Computed values

According to PBEsol ΔSCF on r²SCAN+rVV10 geometries, a C atom (bonded to 3 H and C) of intact adsorbed EtOH on hydroxylated (-111) surface of monoclinic HfO<sub>2</sub> (2.3 terminal OH/nm², 2.3 bridging OH/nm², 2.3 H<sub>2</sub>O/nm²) (coverage = 0.76/nm2) (remark: not checked against measurements) has a core-level shift of C 1s with respect to the C bonded to 3 H and C in gaseous ethanol of -0.17 eV. According to PBEsol ΔSCF on r²SCAN+rVV10 geometries, a C atom (in C8H26N4Zr; bonded to 3 H and N; one of 8 alike) of reacted Zr(NMe2)4 (turned into C8H26N4Zr (with H2 from the slab, on O)) on amorphous SiO2 with 4.1 OH per nm² (coverage 0.69 per nm²) (remark: not checked against measurements; one small patch, and a learned potential made the glass; the surface is metastable, as it has a lower form; other products may be lower) has a ΔBE C 1s vs. isolated Zr(NMe2)4 molecule (C bonded to 3 H and N, 8-atom average) of 0.47 eV. According to PBEsol ΔSCF on r²SCAN+rVV10 geometries, a C atom (in a molecule with no bond to the surface; bonded to 2 H, C and Ru; one of 2 alike) of intact adsorbed tricarbonyl(2,3-dimethylbutadiene)ruthenium on amorphous Al<sub>2</sub>O<sub>3</sub> with 7.2 OH groups/nm² (coverage = 0.90/nm2) (remark: not checked against measurements; one small patch, and a learned potential made the glass; the surface is metastable, as it has a lower form) has a core-level C 1s binding-energy shift (relative to C bonded to 2 H, C and Ru in gaseous Ru(dmbd)(CO)3) of -0.53 eV. According to HSE06 ΔSCF on r²SCAN+rVV10 geometries, a C atom (bonded to 3 H and C) of intact adsorbed MeCHO on hydroxylated monoclinic ZrO2(-111), with 4.5 bridging OH per nm² (coverage 0.75 per nm²) (remark: not checked against measurements; a bond of the surface opens) has a core-level C 1s binding-energy shift (relative to C bonded to 3 H and C in gaseous MeCHO) of -1.57 eV.